With RPBE + harmonic transition-state theory on rescaled r²SCAN geometries and vibrations, we obtain for a single H atom inserted into amorphous Ta50Si20N30 (mean of per-cell values, not corrected for tunneling) (remark: not checked against measurements; for H in metallic glasses such barriers are mostly above the measured ones; a learned potential made the glass; may be off by several orders of magnitude) a log₁₀(D/m² s⁻¹) at 25 °C of -22.6, a log₁₀(D/m² s⁻¹) at 100 °C of -19.3 and a log₁₀(D/m² s⁻¹) at 400 °C of -13.4.

With PBEsol + harmonic transition-state theory on rescaled r²SCAN geometries and vibrations, we obtain for C migration by the interstitial mechanism in NiSi2 (Fm-3m) (remark: not checked against measurements; most of the impurity would be trapped at vacancies, so a measured diffusivity would be lower) a log₁₀ D (D in m²/s) at 100 °C of -13.2, a log₁₀ D (D in m²/s) at 400 °C of -10.3, a log₁₀ D (D in m²/s) at 800 °C of -8.9, an apparent activation energy of the diffusion coefficient at 400 °C of 0.49 eV and a base-10 logarithm of the Arrhenius prefactor for diffusion in m²/s at 400 °C of -6.6.

With r²SCAN+rVV10 + harmonic transition-state theory on rescaled r²SCAN geometries and vibrations, we obtain for N migration by the interstitial mechanism in Re (P63/mmc) (in the slowest direction, within the (001) plane) (remark: the same calculation in r2SCAN missed its lab check on diffusivities) a log₁₀ D (D in m²/s) at 100 °C of -32.8, a log₁₀ D (D in m²/s) at 400 °C of -20.6, a log₁₀ D (D in m²/s) at 800 °C of -15.0, an apparent activation energy of the diffusion coefficient at 400 °C of 2.03 eV and a base-10 logarithm of the Arrhenius prefactor for diffusion in m²/s at 400 °C of -5.4.

With PBEsol + harmonic transition-state theory on rescaled r²SCAN geometries and vibrations, we obtain for O_i diffusion in TaB2 (P6/mmm) (transport along [001], the axis of lowest mobility) (remark: not checked against measurements; the real crystal is probably full of vacancies, unlike this ideal one; a lower path may have been missed; most of the impurity would be trapped at vacancies, so a measured diffusivity would be lower) a log₁₀ D (D in m²/s) at 100 °C of -20.5, a log₁₀ D (D in m²/s) at 400 °C of -14.1, a log₁₀ D (D in m²/s) at 800 °C of -11.1, an apparent activation energy of the diffusion coefficient at 400 °C of 1.06 eV and a base-10 logarithm of the Arrhenius prefactor for diffusion in m²/s at 400 °C of -6.2.